crystal, space group, functional, remark, magnetic moment per atom [μB/atom], experimental value
Cs12HfSiTe2F16, Cmmm, r2SCAN+rVV10, -, 0.00, -
Ag3As2Cs9I6, "R-3m, rhombohedral", r2SCAN+rVV10, -, 0.00, -
O11Rb2Sb4, "C2/m, monoclinic", r2SCAN meta-GGA, -, 0.00, -
pyrochlore Lu2O7Sn2, -, r2SCAN meta-GGA, -, 0.00, -
BiHf7O32Zr8, "Cmm2, orthorhombic", r2SCAN meta-GGA, -, 0.00, -
Ba4Nb3F23, Cc, r2SCAN meta-GGA, -, 0.00, -
FeNiSb, P-62m, DFT (PBEsol), -, 0.83, "FeNiSb (C1_b half-Heusler, F-43m): saturation moment per atom 0.787 μB"
AgAs3Ga4Se2, "I-4m2, tetragonal", r2SCAN+rVV10, -, 0.00, -
Ti2ReAl, Pmma, r2SCAN meta-GGA, -, 0.00, -
perovskite-type CdO3V, -, r2SCAN meta-GGA, the magnetic order is undecided, 0.20, -
SrRuGe, P4/nmm, r2SCAN+rVV10, -, 0.00, -
BaLu2Te4, "Pnma, orthorhombic", r2SCAN+rVV10, -, 0.00, -